AuC₂Nb₄Zn (P6̄m2, #187) was studied in optB88-vdW, where its average DOS within approximately ±0.2 eV of the Fermi level equals 0.524 states/eV per atom.
Se₂TaTe₂W (P3m1, #156) was studied in DFT (PBEsol), where its average DOS within approximately ±0.2 eV of the Fermi level equals 0.508 states/eV per atom.